Computed values

We ran DFT-PBEsol on Rb2AgF5 in P4/mmm (-1% uniaxial strain along [100]) and found that its density of states within about 0.2 eV of the Fermi level is 0.649 states/eV per atom, its energy relative to the unstrained cell is 0.079 meV/atom and its uniaxial stress, positive in tension is -0.294 GPa.
We ran DFT (r2SCAN) on LiVTe2 in P-3m1 and found that its volume is 22.0 Å³ per atom.
We ran DFT (r2SCAN) on Nb3CAs in Cmcm and found that its density is 8.178 g/cm³, its mean distance to the nearest neighbour is 2.272 Å, its lattice constant a is 3.367 Å, its lattice constant b is 10.76 Å, its lattice constant c is 8.195 Å and its mean distance from the Nb site to its 2 nearest neighbours is 2.201 Å.
We ran DFT (r2SCAN) on C18H16N2O4 in P-1, no. 2 (biaxial ε_∥ = -2%, (100) plane) (remark: doubtful) and found that its electron effective mass is 3.72 electron masses.
When Ti2SiSbTe2 in P-4m2, no. 115 (same cell size and shape as Ti2SiAsTe2) is calculated with DFT (LDA), the density of states within about 0.2 eV of the Fermi level is 0.458 states/eV per atom.
We ran rev-vdW-DF2 on HfZrTaS6 in P3m1, no. 156 (0.5 GPa) and found that its volume is 20.8 Å³ per atom.
We ran rVV10 on C14H10N4O4 in P-1, no. 2 (-2.4% uniaxial deformation along [100], cell otherwise fixed) and found that its electron effective mass is 3.53 electron masses.
When Y3Pd2In3 in P-62m, no. 189 (-2.4% biaxial strain parallel to (0001), zero out-of-plane strain) is calculated with PET-MAD-S 1.6 (machine-learned potential), the energy relative to the unstrained cell is 14.43 meV/atom and the mean in-plane stress, positive in tension is -4.277 GPa.